First-principles data

Formula & Symmetry & Theory & Result \\
\hline
Pd₂SrP₂ & P4/mmm, tetragonal & r2SCAN & elastic constant (C11) 168 GPa; elastic constant (C12) 77.9 GPa; elastic constant (C13) 57.8 GPa; elastic constant (C33) 175 GPa; elastic constant (C44) 32.9 GPa; elastic constant (C66) 50.5 GPa \\
ScCuTe₂ & C2/m, monoclinic & r2SCAN+rVV10 & elastic constant (C44) 25.9 GPa; elastic constant (C55) 26.7 GPa; elastic constant (C66) 36.1 GPa; elastic constant (C15) 6.0 GPa; elastic constant (C25) -5.4 GPa; elastic constant (C35) -3.2 GPa \\
Cu₇Pt₃ & C2/m, monoclinic & r2SCAN & elastic constant (C11) 293 GPa; elastic constant (C12) 166 GPa; elastic constant (C13) 124 GPa; elastic constant (C22) 247 GPa; elastic constant (C23) 172 GPa; elastic constant (C33) 291 GPa \\
PdCeSb₂ & P4/nmm, tetragonal & r2SCAN & elastic constant (C11) 109 GPa; elastic constant (C12) 42.7 GPa; elastic constant (C13) 39.9 GPa; elastic constant (C33) 90.5 GPa; elastic constant (C44) 31.6 GPa; elastic constant (C66) 33.0 GPa \\
C₂₈H₂₈Cl₂Sn₂ & P-1, triclinic & r2SCAN+rVV10 & elastic constant (C45) -2.0 GPa; elastic constant (C46) -2.3 GPa; elastic constant (C56) -1.3 GPa \\
Ba3TeSe2 & Immm & r2SCAN+rVV10 & elastic constant (C44) 14.0 GPa; elastic constant (C55) 38.4 GPa; elastic constant (C66) 14.4 GPa \\
C₂H₇O₂N₃ & P-1, triclinic & r2SCAN+rVV10 & elastic constant (C11) 32.2 GPa; elastic constant (C12) 29.2 GPa; elastic constant (C13) 16.3 GPa; elastic constant (C22) 68.3 GPa; elastic constant (C23) 15.0 GPa; elastic constant (C33) 34.7 GPa \\
C₅H₅AgO₄ & P2₁, monoclinic & r2SCAN+rVV10 & elastic constant (C46) 1.8 GPa \\
PdNiV & C2/m, monoclinic & r2SCAN & elastic constant (C46) 0.2 GPa \\
InAuLa₂Te₅ & Cmc2₁, orthorhombic & r2SCAN+rVV10 & elastic constant (C11) 92.0 GPa; elastic constant (C12) 38.8 GPa; elastic constant (C13) 34.2 GPa; elastic constant (C22) 72.6 GPa; elastic constant (C23) 29.8 GPa; elastic constant (C33) 76.7 GPa \\
C₁₀H₄O₉Sr₂ & C2/c, monoclinic & r2SCAN+rVV10 & elastic constant (C11) 123 GPa; elastic constant (C12) 56.6 GPa; elastic constant (C13) 33.9 GPa; elastic constant (C22) 162 GPa; elastic constant (C23) 41.6 GPa; elastic constant (C33) 59.8 GPa \\
Zn₄Ti₃Hf & P4/mmm, tetragonal & r2SCAN & elastic constant (C11) 152 GPa; elastic constant (C12) 105 GPa; elastic constant (C13) 106 GPa; elastic constant (C33) 158 GPa; elastic constant (C44) 102 GPa; elastic constant (C66) 106 GPa \\
Zn₃PtIr₂La₃ & P-62m, hexagonal & r2SCAN & elastic constant (C11) 117 GPa; elastic constant (C12) 76.0 GPa; elastic constant (C13) 83.0 GPa; elastic constant (C33) 153 GPa; elastic constant (C44) 43.1 GPa \\
Sc₈As₄PS₃ & R-3m, rhombohedral & r2SCAN & elastic constant (C11) 182 GPa; elastic constant (C12) 48.2 GPa; elastic constant (C13) 60.9 GPa; elastic constant (C33) 169 GPa; elastic constant (C44) 80.6 GPa; elastic constant (C14) -17.3 GPa \\
Sr₄SbI₅ & C2/m, monoclinic & r2SCAN+rVV10 & elastic constant (C11) 46.3 GPa; elastic constant (C12) 6.4 GPa; elastic constant (C13) 6.4 GPa; elastic constant (C22) 37.3 GPa; elastic constant (C23) 13.9 GPa; elastic constant (C33) 26.3 GPa \\
RbTl2Rh3F12 & R-3m & r2SCAN & elastic constant (C11) 84.5 GPa; elastic constant (C12) 31.3 GPa; elastic constant (C13) 15.3 GPa; elastic constant (C33) 38.4 GPa; elastic constant (C44) 7.3 GPa; elastic constant (C14) 1.2 GPa \\
Al₃AuNi₄ & P4/mmm, tetragonal & r2SCAN & elastic constant (C11) 282 GPa; elastic constant (C12) 98.2 GPa; elastic constant (C13) 163 GPa; elastic constant (C33) 209 GPa; elastic constant (C44) 115 GPa; elastic constant (C66) 33.5 GPa \\
PtTmGe & Pnma, orthorhombic & r2SCAN & elastic constant (C11) 204 GPa; elastic constant (C12) 71.2 GPa; elastic constant (C13) 82.3 GPa; elastic constant (C22) 243 GPa; elastic constant (C23) 146 GPa; elastic constant (C33) 233 GPa \\
Pd₄Ca₃Si₂ & C2/m, monoclinic & r2SCAN & elastic constant (C46) 13.5 GPa \\
ZnCuY & C2/m, monoclinic & r2SCAN & elastic constant (C46) 13.9 GPa \\
C14H14O7Zn & P21 & r2SCAN+rVV10 & elastic constant (C46) 0.2 GPa \\
NpO₅I & Pna2₁, orthorhombic & r2SCAN & elastic constant (C11) 123 GPa; elastic constant (C12) 3.7 GPa; elastic constant (C13) 6.8 GPa; elastic constant (C22) 38.5 GPa; elastic constant (C23) 35.5 GPa; elastic constant (C33) 58.0 GPa \\
CaLaMg2Ni & P4/mmm & r2SCAN & elastic constant (C11) 76.0 GPa; elastic constant (C12) 12.4 GPa; elastic constant (C13) 19.9 GPa; elastic constant (C33) 113 GPa; elastic constant (C44) 21.2 GPa; elastic constant (C66) 12.9 GPa \\
Ag₂As₂Se₅ & C2/m, monoclinic & r2SCAN+rVV10 & elastic constant (C46) -5.0 GPa \\